{"formula": "metathesis reaction TiH₂F₂ + BH₃ → TiH₃F + BH₂F in the gas phase", "xc": "ωB97X-D3(BJ)", "reaction entropy change ΔS at 298 K and a pressure of 1 bar [J/(mol K)]": 9.0, "ΔZPE of reaction [kJ/mol]": -1.6}
{"formula": "diffusion of the interstitial H along the coincidence interface of Al-terminated θ-CuAl2(001) with N-terminated WC-type TaN(0001)", "case": "3:15 lattice match, 15° rotation, strains of 0.1% and -3.7% in TaN", "xc": "PBEsol", "remark": "the same calculation in r2SCAN missed its lab check; an idealized interface", "ΔE_seg (reference: same defect in bulk CuAl₂, negative = segregation favored) [eV]": -0.52}
{"formula": "rutile MgF2", "sg": "P42/mnm", "case": "interstitial Ag", "xc": "DD-RSH-CAM", "remark": "a lower state may be missing; a further charge may be stable; the guest may have taken a host atom's site; this method missed its lab check", "lowest value of q among the stable charge states [e]": -1}
{"formula": "low-density amorphous SiO₂ with a single Ni interstitial", "case": "q = 0, cell-to-cell mean", "xc": "r²SCAN+rVV10 on r²SCAN geometries", "remark": "not checked against measurements; the glass is a bond-switching model", "activation barrier for moving 10 Å from the ground-state site [eV]": 1.36}
{"formula": "monoclinic HfO2", "sg": "P21/c", "case": "N on O's site next to Ta on Hf's site, charge -1, spin 1/2, on the O site with 4 Hf at a mean 2.20 Å, about C1 symmetry, nucleus: N with 3 Hf at 2.11 to 2.16 Å and 1 Ta at 2.12 Å, part of the defect, 2.12 Å from the atom with the most spin", "xc": "r²SCAN on HSE06 geometries", "remark": "in a test radical the isotropic part was over 25% off the all-electron value", "a_iso(¹⁴N) [MHz]": -0.52, "dipolar hyperfine coupling T of ¹⁴N (A∥ = A_iso + 2T) [MHz]": 1.24}
{"formula": "bare (110)-oriented Mo", "case": "band of the antisymmetric deformation of CH3 bonded to C (one mode per cell) at the reacting site before the step Et* + H* → C2H6 (earlier: C2H6 dissociates at a bond to H), 1.1 nm² surface cell", "xc": "r²SCAN+rVV10", "remark": "such values missed their lab check in r2SCAN+rVV10", "harmonic frequency [cm⁻¹]": 1344, "ν̃_harm with H replaced by ²H [cm⁻¹]": 960}
{"formula": "HfZrO4", "sg": "Pc", "case": "Ga on Hf's site next to W on Hf's site, polar orthorhombic phase, Hf and Zr in alternate (001) planes, charge -1, spin 1, about C1 symmetry, nucleus: Zr with 7 O at 2.02 to 2.31 Å, 3.41 Å from the atom with the most spin", "xc": "HSE06", "remark": "hardly checked against measurements for such a metal; the isotropic part is numerically unsure by about 3 MHz; the isotropic part lacks core polarization", "a_iso(⁹¹Zr) [MHz]": -5.46}
{"formula": "amorphous InGaO_x (In/Ga = 3/1)", "case": "In atom (bonded to 7 O at 2.09 to 2.35 Å), undefected host, quenched structure no. 6", "xc": "HSE06 on r²SCAN geometries", "remark": "such values missed their lab check, which had only other elements; a learned potential made the glass", "¹¹⁵In quadrupolar coupling constant C_Q [MHz]": -197}
{"formula": "α-cristobalite SiO₂(101) at a hydroxyl coverage of 4.9 nm⁻² (one OH per silanol Si)", "case": "reaction O-Y(C5H5)2* + H2O → O-Y(C5H5)(OH)* + CpH (co-reactant's ligand exchange; following O-H* + YCp3 → O-Y(C5H5)2* + CpH; the grafted Y is bonded to one O and one OH of the surface), cell area 1.63 nm²", "xc": "transition-state theory on RPBE//r²SCAN+rVV10", "remark": "r2SCAN+rVV10 missed its lab check on barriers", "log10 reaction rate (s⁻¹ per free site, from the gas, 1 Torr, 200 °C)": 0.4, "log10 reaction rate (s⁻¹ per free site, from the gas, 1 Torr, 300 °C)": 0.7, "log10 reaction rate (s⁻¹ per free site, from the gas, 1 Torr, 400 °C)": 0.9, "base-10 logarithm of the forward reaction rate constant (s⁻¹) from the adsorbed complex at 100 °C": 0.4, "base-10 logarithm of the forward reaction rate constant (s⁻¹) from the adsorbed complex at 200 °C": 2.7, "base-10 logarithm of the forward reaction rate constant (s⁻¹) from the adsorbed complex at 300 °C": 4.2}
{"formula": "AlCl₂(ads) → AlCl(ads) + Cl(ads) on Al/Cu-terminated η2-CuAl(001) in the b < c < a axis setting", "xc": "rev-vdW-DF2", "d_TS(Al-Cl), breaking bond [angstrom]": 3.27, "imaginary frequency of the transition state (magnitude, rigid slab) [cm⁻¹]": 61, "q_ads(TS), net Bader charge [e]": -0.96, "ΔZPE‡ (forward) [eV]": -0.02}
{"formula": "amorphous In-Ga-Zn-O (In:Ga:Zn = 4:1:1)", "case": "In atom (with a share of the trapped electrons; neighbours O at 2.06, 2.20, 2.25 and 2.38 Å; nearest metal In at 2.92 Å; 1.62 Å from the defect) at an O vacancy with one H 4.1 Å away (charge -1; as H on metal; the missing O was bonded to 3 In and 1 Ga; the metals nearest to the vacant site are In at 1.6 Å, In at 1.7 Å, In at 2.5 Å, In at 3.3 Å and In at 3.4 Å)", "xc": "r²SCAN ΔSCF", "remark": "not checked against measurements; a learned potential made the glass; it may ionize in a larger cell; metals trap two of the electrons, and in HSE06 such forms are almost never as stable as charge +1; without the cell's charged background, about 0.2 eV higher per unit of positive charge", "In 3d core-level shift (CLS) from the mean In binding energy in the pristine film [eV]": -0.79}
{"formula": "MoN (molybdenum mononitride)", "sg": "Pnma", "case": "Pd diffusing by the vacancy mechanism, replacing molybdenum, paired with a molybdenum vacancy, axes b < c < a, rich limits from the pure elements or spontaneous vacancy formation, competing compounds not considered", "xc": "r2SCAN", "remark": "this method missed its lab check; the perfect host can distort, which makes this less sure; a structure wasn't relaxed in its final electronic state; diffusion in real samples may be far faster", "activation energy for diffusion including vacancy formation in the molybdenum-rich limit [eV]": 3.23, "activation energy for diffusion including vacancy formation in the nitrogen-rich limit [eV]": 2.20}
{"formula": "O-transfer step from adsorbed CO₂ to the Rh(100) surface, CO₂* → CO* + O*", "xc": "RPBE//rev-vdW-DF2", "transition-state energy referenced to the vapour-phase reactant [eV]": 0.67}
{"formula": "Ru", "sg": "P63/mmc", "case": "F-N pair (F off-centre on a vacant Ru site and interstitial N), 96-site supercell, 4.24 Å apart, sharing 1 host neighbour, F beside 5 Ru, N beside 5 Ru", "xc": "PBEsol on rescaled r²SCAN geometries", "remark": "not checked against measurements; may include binding to the vacancy beside F; the interaction reaches far, so further shells and periodic images may matter", "pair binding energy (positive when binding is favorable) [eV]": 0.304}
{"formula": "gaseous isoprene", "case": "name: 2-methyl-1,3-butadiene", "xc": "binary-encounter-Bethe (BEB) theory on G0W0 levels//ωB97X-D3(BJ)", "remark": "not checked against measurements", "k_iz (Maxwellian, T_e = 2 eV) [m³/s]": 3.6e-16, "k_iz (Maxwellian, T_e = 3 eV) [m³/s]": 2.8e-15, "k_iz (Maxwellian, T_e = 5 eV) [m³/s]": 1.8e-14, "k_iz (Maxwellian, T_e = 10 eV) [m³/s]": 9.2e-14}
{"formula": "reaction cyclo[CCHCH2CHCHCHCHCH]* → cyclo[CCCH2CHCHCHCHCH]* + H* on θ-CuAl2(101)", "xc": "non-spin-polarized r²SCAN+rVV10//rev-vdW-DF2", "remark": "the same calculation in rev-vdW-DF2 missed its lab check; these minima needn't be the lowest", "ΔE‡_fwd relative to the local minimum adjoining the TS on the reactant side [eV]": 1.121, "reverse barrier from the local minimum just after the transition state [eV]": 0.567}
{"formula": "excess Re atom in non-crystalline Cu₅₀Ta₅₀", "case": "relaxation started from the biggest holes in the network, averaged over sites", "xc": "r2SCAN", "remark": "not checked against measurements; a learned potential made the glass; other atoms move most in some hops", "dissolution energy at the saddle point of the lowest-barrier hop, relative to bulk Re [eV]": 2.02}
{"formula": "surface reaction cyclo[CH(SiI)CHCHCHCH]* → (Cp)* + SiI* over Ni/Si-terminated NiSi(010), axis setting b < a < c", "xc": "RPBE//rev-vdW-DF2", "activation energy (E_a) relative to the adsorbed reactant state [eV]": 0.56}
{"formula": "amorphous GaZnO_x (Ga/Zn = 2/1)", "case": "Ga atom (neighbours O at 1.84, 1.86 and 1.86 Å; H at 1.66 Å; nearest metal Zn at 2.73 Å; 1.66 Å from the defect) at an O vacancy holding one H (charge +1; as H on metal; the missing O was bonded to 3 Ga; nearest metals Ga at 1.8 Å, Ga at 1.9 Å, Ga at 2.9 Å, Ga at 3.5 Å and Zn at 3.5 Å)", "xc": "r2SCAN", "remark": "such values missed their lab check; a learned potential made the glass", "⁷¹Ga quadrupolar coupling constant C_Q [MHz]": -9.5, "η_Q": 0.70}
{"formula": "rearranged form of fluorinated wurtzite ZnO(10-10), with F", "case": "recoil ejection of F from the surface, T = 0 K, cell area A = 1.34 nm², E_recoil = 7.238 eV, outward and ⊥ surface, F bound to 3 substrate Zn atoms, height −1.93 Å relative to the topmost atom, single trajectory", "xc": "r²SCAN molecular dynamics", "spin moment inside the atomic spheres of the fluorine at 6.35 fs [Bohr magnetons]": 0.00, "spin moment inside the atomic spheres of the fluorine at 13.07 fs [Bohr magnetons]": 0.00, "spin moment inside the atomic spheres of the fluorine at 19.28 fs [Bohr magnetons]": 0.00, "spin moment inside the atomic spheres of the fluorine at 27.92 fs [Bohr magnetons]": 0.00, "spin moment inside the atomic spheres of the fluorine at 38.43 fs [Bohr magnetons]": 0.00, "spin moment inside the atomic spheres of the fluorine at 49.03 fs [Bohr magnetons]": 0.42}
{"formula": "Al7BN8", "sg": "Cm", "case": "Re on B's site, an ordered alloy", "xc": "r²SCAN with HSE06 band edges", "remark": "spin-orbit coupling matters here, and is left out; less sure for a partly filled d or f shell; the host's gap may be too narrow", "(+2/+1) defect level above the top of the valence band [eV]": 2.20, "(+2/+1) defect level below the bottom of the conduction band [eV]": 2.88, "(+1/0) defect level above the top of the valence band [eV]": 2.98, "(+1/0) defect level below the bottom of the conduction band [eV]": 2.10, "(0/-1) defect level above the top of the valence band [eV]": 4.07, "(0/-1) defect level below the bottom of the conduction band [eV]": 1.02}
{"formula": "cubic yttria", "case": "nearest-neighbor Si_Y–Si_Y pair, charge +1, spin 1/2, on the Y site with 6 O at a mean 2.28 Å and the Y site with 6 O at a mean 2.28 Å, about C1 symmetry, nucleus: Y with 6 O at 2.25 to 2.81 Å, 3.82 Å from the atom with the most spin", "xc": "HSE06", "remark": "this charge is never the stable one", "Voronoi spin population of the atom [electrons]": 0.209, "s-orbital spin population in the atom's PAW sphere [electrons]": 0.014, "p-orbital spin population in the atom's PAW sphere [electrons]": 0.041, "d-projected spin magnetization within the atom's PAW sphere [electrons]": 0.087, "f-projected spin magnetization within the atom's PAW sphere [electrons]": 0.003}
{"formula": "amorphous GaZnO_x (Ga/Zn = 1/5)", "case": "O atom (bonded to 1 Ga and 2 Zn; 3.50 Å from the defect) at an O vacancy holding one H (charge +1; as H on metal; the missing O was bonded to 1 Ga and 3 Zn; nearest metals Ga at 1.8 Å, Zn at 2.0 Å, Zn at 2.5 Å, Zn at 2.7 Å and Ga at 3.2 Å)", "xc": "LAK on r²SCAN geometries", "remark": "such values missed their lab check; a learned potential made the glass", "¹⁷O quadrupole coupling C_Q (eQV_zz/h) [MHz]": 3.60}
{"formula": "hydroxylated α-Al₂O₃(0001) slab bearing 15.3 bridging OH per square nanometer of surface", "case": "band of the bend of OH bonded to two Al (the 4th highest in wavenumber of 4 such; one mode per cell) at the reacting site after the step O-H* + Si(nPr)Cl3 → O-Si(nPr)Cl2* + HCl, 1.4 nm² surface cell", "xc": "rev-vdW-DF2", "remark": "such values missed their lab check in r2SCAN+rVV10; the product may have lower forms; less sure, as it couples to atoms that were held", "harmonic frequency [cm⁻¹]": 781}